According to binary-encounter-Bethe (BEB) theory on G0W0 levels//ωB97X-D3(BJ), gaseous Mo(dmae) (name: (2-dimethylaminoethoxo)molybdenum) (remark: not checked against measurements) has a total electron-impact ionization cross section at 50 eV of 22.1 Å², a total electron-impact ionization cross section at 70 eV of 23.1 Å², a total electron-impact ionization cross section at 100 eV of 22.4 Å², a total electron-impact ionization cross section at 200 eV of 17.7 Å², a total electron-impact ionization cross section at 500 eV of 10.4 Å² and a total electron-impact ionization cross section at 1000 eV of 6.31 Å².
According to binary-encounter-Bethe (BEB) theory on G0W0 levels//ωB97X-D3(BJ), gaseous Ir(hfac)(cod) (name: (1,5-cyclooctadiene)(hexafluoroacetylacetonato)iridium) (remark: not checked against measurements) has a total electron-impact ionization cross section at 50 eV of 42.3 Å², a total electron-impact ionization cross section at 70 eV of 46.1 Å², a total electron-impact ionization cross section at 100 eV of 46.2 Å², a total electron-impact ionization cross section at 200 eV of 38.5 Å², a total electron-impact ionization cross section at 500 eV of 23.6 Å² and a total electron-impact ionization cross section at 1000 eV of 14.6 Å².
According to binary-encounter-Bethe (BEB) theory on G0W0 levels//ωB97X-D3(BJ), gaseous BiMe2 (name: dimethylbismuth) (remark: not checked against measurements) has a total electron-impact ionization cross section at 50 eV of 12.1 Å², a total electron-impact ionization cross section at 70 eV of 12.1 Å², a total electron-impact ionization cross section at 100 eV of 11.2 Å², a total electron-impact ionization cross section at 200 eV of 8.34 Å², a total electron-impact ionization cross section at 500 eV of 4.66 Å² and a total electron-impact ionization cross section at 1000 eV of 2.77 Å².
At the binary-encounter-Bethe (BEB) theory on G0W0 levels//ωB97X-D3(BJ) level, gaseous Re(OH) (name: hydroxorhenium) (remark: not checked against measurements) shows a total electron-impact ionization cross section at 50 eV of 8.83 Å², a total electron-impact ionization cross section at 70 eV of 9.01 Å², a total electron-impact ionization cross section at 100 eV of 8.62 Å², a total electron-impact ionization cross section at 200 eV of 6.81 Å², a total electron-impact ionization cross section at 500 eV of 4.02 Å² and a total electron-impact ionization cross section at 1000 eV of 2.45 Å².
According to binary-encounter-Bethe (BEB) theory on G0W0 levels//ωB97X-D3(BJ), gaseous B(NH2)2 (name: diamidoboron) (remark: not checked against measurements) has a total electron-impact ionization cross section at 50 eV of 7.35 Å², a total electron-impact ionization cross section at 70 eV of 7.74 Å², a total electron-impact ionization cross section at 100 eV of 7.52 Å², a total electron-impact ionization cross section at 200 eV of 5.97 Å², a total electron-impact ionization cross section at 500 eV of 3.51 Å² and a total electron-impact ionization cross section at 1000 eV of 2.13 Å².
At the binary-encounter-Bethe (BEB) theory on G0W0 levels//ωB97X-D3(BJ) level, gaseous BaH2 (name: barium dihydride) (remark: not checked against measurements; too low, as an outer core shell is left out) shows a total electron-impact ionization cross section at 50 eV of 8.11 Å², a total electron-impact ionization cross section at 70 eV of 7.27 Å², a total electron-impact ionization cross section at 100 eV of 6.17 Å², a total electron-impact ionization cross section at 200 eV of 4.06 Å², a total electron-impact ionization cross section at 500 eV of 2.08 Å² and a total electron-impact ionization cross section at 1000 eV of 1.19 Å².
According to binary-encounter-Bethe (BEB) theory on G0W0 levels//ωB97X-D3(BJ), gaseous Ru(CNMe) (name: (methyl isocyanide)ruthenium) (remark: not checked against measurements) has a total electron-impact ionization cross section at 50 eV of 16.8 Å², a total electron-impact ionization cross section at 70 eV of 17.2 Å², a total electron-impact ionization cross section at 100 eV of 16.4 Å², a total electron-impact ionization cross section at 200 eV of 12.9 Å², a total electron-impact ionization cross section at 500 eV of 7.55 Å² and a total electron-impact ionization cross section at 1000 eV of 4.57 Å².
At the binary-encounter-Bethe (BEB) theory on Hartree-Fock orbitals with an ωB97M-V threshold level, gaseous CoCp(CO)(NCMe) (name: (acetonitrile)(carbonyl)(cyclopentadienyl)cobalt) (remark: not checked against measurements; its ionization threshold is unsure; a ground state's spin is unsure) shows a total electron-impact ionization cross section at 50 eV of 20.9 Å², a total electron-impact ionization cross section at 70 eV of 22.8 Å², a total electron-impact ionization cross section at 100 eV of 22.8 Å², a total electron-impact ionization cross section at 200 eV of 19.1 Å², a total electron-impact ionization cross section at 500 eV of 11.9 Å² and a total electron-impact ionization cross section at 1000 eV of 7.36 Å².
At the binary-encounter-Bethe (BEB) theory on Hartree-Fock orbitals with an ωB97M-V threshold level, gaseous As(NEtMe)2(OH) (name: bis(ethylmethylamino)(hydroxy)arsine) (remark: not checked against measurements) shows a total electron-impact ionization cross section at 50 eV of 23.4 Å², a total electron-impact ionization cross section at 70 eV of 25.1 Å², a total electron-impact ionization cross section at 100 eV of 24.7 Å², a total electron-impact ionization cross section at 200 eV of 19.8 Å², a total electron-impact ionization cross section at 500 eV of 11.7 Å² and a total electron-impact ionization cross section at 1000 eV of 7.09 Å².
At the binary-encounter-Bethe (BEB) theory on G0W0 levels//ωB97X-D3(BJ) level, gaseous Nb(OEt)4 (name: tetraethoxoniobium) (remark: not checked against measurements) shows a total electron-impact ionization cross section at 50 eV of 34.1 Å², a total electron-impact ionization cross section at 70 eV of 36.6 Å², a total electron-impact ionization cross section at 100 eV of 36.0 Å², a total electron-impact ionization cross section at 200 eV of 29.1 Å², a total electron-impact ionization cross section at 500 eV of 17.3 Å² and a total electron-impact ionization cross section at 1000 eV of 10.6 Å².
According to binary-encounter-Bethe (BEB) theory on Hartree-Fock orbitals with an ωB97M-V threshold, gaseous Co(iPr-amd)2 (name: bis(N,N'-diisopropylacetamidinato)cobalt) (remark: not checked against measurements; its ionization threshold is unsure) has a total electron-impact ionization cross section at 50 eV of 47.0 Å², a total electron-impact ionization cross section at 70 eV of 50.7 Å², a total electron-impact ionization cross section at 100 eV of 50.1 Å², a total electron-impact ionization cross section at 200 eV of 40.8 Å², a total electron-impact ionization cross section at 500 eV of 24.4 Å² and a total electron-impact ionization cross section at 1000 eV of 15.0 Å².
At the binary-encounter-Bethe (BEB) theory on G0W0 levels//ωB97X-D3(BJ) level, gaseous La(iPrCp)2 (name: bis(isopropylcyclopentadienyl)lanthanum) (remark: not checked against measurements) shows a total electron-impact ionization cross section at 50 eV of 49.6 Å², a total electron-impact ionization cross section at 70 eV of 51.1 Å², a total electron-impact ionization cross section at 100 eV of 48.7 Å², a total electron-impact ionization cross section at 200 eV of 37.6 Å², a total electron-impact ionization cross section at 500 eV of 21.6 Å² and a total electron-impact ionization cross section at 1000 eV of 13.0 Å².
At the binary-encounter-Bethe (BEB) theory on G0W0 levels//ωB97X-D3(BJ) level, gaseous Zn(dmp)2 (name: bis(3-dimethylaminopropyl)zinc) (remark: not checked against measurements) shows a total electron-impact ionization cross section at 50 eV of 34.7 Å², a total electron-impact ionization cross section at 70 eV of 37.1 Å², a total electron-impact ionization cross section at 100 eV of 36.5 Å², a total electron-impact ionization cross section at 200 eV of 29.7 Å², a total electron-impact ionization cross section at 500 eV of 18.0 Å² and a total electron-impact ionization cross section at 1000 eV of 11.1 Å².